{"compound": "cubic Pt7Ag", "space_group": "Fm-3m", "system": "neutral Pt-on-Ag antisite defect, 32-atom cell", "method": "HISS", "electronic DOS in a window of about ±0.4 eV centered on the Fermi energy [states/eV per atom]": 0.923}
{"compound": "triclinic WVS2Se2", "space_group": "P1", "system": "Bi at the S position (site 4 of 4), 1 in 8", "method": "DFT-LDA", "remark": "doubtful: the cells may differ in a second way, such as a distortion that only some of them made, so their differences needn't come from the stated change", "electronic DOS in a window of about ±0.4 eV centered on the Fermi energy [states/eV per atom]": 0.546}
{"compound": "cubic Ta7Mo", "space_group": "Im-3m", "system": "neutral Ta vacancy (next to 2 Mo and 6 Ta), 32-atom cell", "method": "r2SCAN meta-GGA", "electronic DOS in a window of about ±0.4 eV centered on the Fermi energy [states/eV per atom]": 1.031}
{"compound": "trigonal Ca2MgCu2", "space_group": "P-3m1", "method": "optB88-vdW", "electronic DOS in a window of about ±0.4 eV centered on the Fermi energy [states/eV per atom]": 0.664}
{"compound": "NbW3S2Se6", "space_group": "Imm2", "system": "neutral Se vacancy (site 3 of 3), 24-atom cell", "method": "r2SCAN+rVV10", "electronic DOS in a window of about ±0.4 eV centered on the Fermi energy [states/eV per atom]": 0.377}
{"compound": "monoclinic MgSc2CSn", "space_group": "P2/m", "system": "Zn at the Mg position, 1 in 6", "method": "r2SCAN meta-GGA", "electronic DOS in a window of about ±0.4 eV centered on the Fermi energy [states/eV per atom]": 0.162}
{"compound": "Sr3ScTi2O9", "space_group": "P-3m1", "system": "neutral Sr vacancy (site 2 of 2), 30-atom cell", "method": "EV93", "electronic DOS in a window of about ±0.4 eV centered on the Fermi energy [states/eV per atom]": 0.634}
{"compound": "monoclinic Ti2Pt2S3Se5", "space_group": "Pm", "method": "OFR2", "electronic DOS in a window of about ±0.4 eV centered on the Fermi energy [states/eV per atom]": 0.234}